At the r2SCAN+rVV10 level, a self-localized electron in C18H12Lu2O14 in P-1 (remark: the carrier may be free) shows a self-trapping energy EST of 0.57 eV, a trap level below the conduction band edge of 1.29 eV and a lattice distortion energy of 0.72 eV. At the r2SCAN+rVV10 level, a hole trapped by its own lattice distortion in InAsS4 in I-4 shows a self-trapping energy EST of 0.03 eV, a level position above the VBM of 0.52 eV and a lattice distortion energy of 0.49 eV. At the r2SCAN meta-GGA level, a self-localized electron in magnesium boronitride in P4/mmm (remark: no self-trapped carrier was found) shows a self-trapping energy EST of 0.00 eV. According to r2SCAN+rVV10, a self-localized electron in InAl4Sb5 in Imm2 (remark: no self-trapped carrier was found) has a self-trapping energy EST of 0.00 eV. According to r2SCAN meta-GGA, a self-localized electron in K2AgSb3O9 in Pn-3 (remark: no self-trapped carrier was found) has a self-trapping energy EST of 0.00 eV. According to r2SCAN meta-GGA, a hole trapped by its own lattice distortion in AgAlGe2O6 in C2/c has a self-trapping energy EST of 0.72 eV, a level position above the VBM of 1.64 eV, a lattice distortion energy of 0.92 eV and a hopping barrier of 0.28 eV. At the r2SCAN meta-GGA level, a hole trapped by its own lattice distortion in cubic inverse perovskite Ca3GeO (remark: no self-trapped carrier was found) shows a self-trapping energy EST of 0.00 eV. At the r2SCAN meta-GGA level, a hole trapped by its own lattice distortion in Cu2MoO4 in Fddd (remark: no self-trapped carrier was found) shows a self-trapping energy EST of 0.00 eV. At the r2SCAN meta-GGA level, a self-trapped hole in monoclinic Y2O3 in C2/m shows a self-trapping energy EST of 0.52 eV, a level position above the VBM of 1.88 eV and a lattice distortion energy of 1.36 eV. According to r2SCAN meta-GGA, a self-trapped hole in KBaYSi2O7 in P21/c has a self-trapping energy EST of 0.70 eV, a level position above the VBM of 2.10 eV, a lattice distortion energy of 1.40 eV and a hopping barrier of 0.33 eV. At the r2SCAN meta-GGA level, a self-trapped hole in La2MgPtO6 in P21/c shows a self-trapping energy EST of 0.34 eV, a level position above the VBM of 0.99 eV, a lattice distortion energy of 0.65 eV and a hopping barrier of 0.13 eV. At the r2SCAN meta-GGA level, a self-trapped hole in moganite (SiO2) in C2/c shows a self-trapping energy EST of 0.71 eV, a level position above the VBM of 1.99 eV, a lattice distortion energy of 1.28 eV and a hopping barrier of 0.32 eV. According to r2SCAN meta-GGA, a self-localized electron in TiSn2O4 in P42/mbc has a self-trapping energy EST of 0.31 eV, a trap level below the conduction band edge of 0.98 eV and a lattice distortion energy of 0.67 eV. According to r2SCAN+rVV10, a self-trapped hole in NiAs-type MgTe in P63/mmc (remark: no self-trapped carrier was found) has a self-trapping energy EST of 0.00 eV. At the r2SCAN meta-GGA level, a hole trapped by its own lattice distortion in calcium monoaluminate in P21/m shows a self-trapping energy EST of 0.69 eV, a level position above the VBM of 2.30 eV, a lattice distortion energy of 1.61 eV and a hopping barrier of 0.09 eV. At the r2SCAN meta-GGA level, a self-localized electron in Ba3ZnON2 in P4/mmm (remark: no self-trapped carrier was found) shows a self-trapping energy EST of 0.00 eV. According to r2SCAN+rVV10, a self-trapped electron in Cd2TeSe in P-4m2 (remark: no self-trapped carrier was found) has a self-trapping energy EST of 0.00 eV. At the r2SCAN meta-GGA level, a hole trapped by its own lattice distortion in Cu2HgO4 in I41/a (remark: no self-trapped carrier was found) shows a self-trapping energy EST of 0.00 eV. According to r2SCAN meta-GGA, a self-localized electron in potassium germanyl phosphate in Pna21 has a self-trapping energy EST of 0.60 eV, a trap level below the conduction band edge of 2.42 eV, a lattice distortion energy of 1.82 eV and a hopping barrier of 0.60 eV. At the r2SCAN+rVV10 level, a hole trapped by its own lattice distortion in orthorhombic germanium(II) sulfide (remark: no self-trapped carrier was found) shows a self-trapping energy EST of 0.00 eV. According to r2SCAN+rVV10, a self-trapped electron in hexagonal Rb3Sb in P63/mmc (remark: no self-trapped carrier was found) has a self-trapping energy EST of 0.00 eV. At the r2SCAN+rVV10 level, a hole trapped by its own lattice distortion in KInBr3 in P-3 shows a self-trapping energy EST of 0.47 eV, a level position above the VBM of 1.26 eV, a lattice distortion energy of 0.79 eV and a hopping barrier of 0.21 eV. According to r2SCAN meta-GGA, a self-trapped hole in monoclinic Dy2O3 in C2/m has a self-trapping energy EST of 0.50 eV, a level position above the VBM of 1.83 eV and a lattice distortion energy of 1.33 eV. According to r2SCAN meta-GGA, a self-localized electron in BaSnSi3O9 in P-6c2 has a self-trapping energy EST of 0.31 eV, a trap level below the conduction band edge of 2.04 eV, a lattice distortion energy of 1.73 eV and a hopping barrier of 0.31 eV.